Simulation summary

Calculations on NiPtAl2O8 in Pmmm with r2SCAN yield an average DOS within approximately ±0.4 eV of the Fermi level of 0.476 states/eV per atom.
With LDA, we obtain for CaLaBi6 in P4/mmm an average DOS within approximately ±0.4 eV of the Fermi level of 0.579 states/eV per atom.
With r2SCAN+D3(BJ)-ATM+SOC, we obtain for a mercury-on-gallium substitution in trigonal ScPtGa in P31m (1 in every 9 substituted) an average DOS within approximately ±0.4 eV of the Fermi level of 0.534 states/eV per atom.
Calculations on neutral gallium on the zinc site (site 3 of 3) in orthorhombic Sr₂Zn₄Ga₃Ge in C222 (supercell size: 30 atoms) with HISS yield an average DOS within approximately ±0.4 eV of the Fermi level of 0.279 states/eV per atom.
With HSE06, we obtain for HfTa3C2As2 in P3m1 an average DOS within approximately ±0.4 eV of the Fermi level of 0.218 states/eV per atom.
With TPSS, we obtain for a zinc-on-aluminum substitution (site 2 of 4) in tetragonal TiCo₂Ni₃Al₄ in P4mm (doped with 25% zinc) an average DOS within approximately ±0.4 eV of the Fermi level of 0.622 states/eV per atom.
Calculations on a neutral Ti-on-Sb antisite (site 2 of 2) in Ti11Sb5 in C2 (32-atom cell) with GAM yield an average DOS within approximately ±0.4 eV of the Fermi level of 1.076 states/eV per atom.
Calculations on neutral nitrogen at an interstitial site in monoclinic Sr₁₀Si₁₀O in C2/m (supercell size: 42 atoms) with r2SCAN yield an average DOS within approximately ±0.4 eV of the Fermi level of 0.225 states/eV per atom.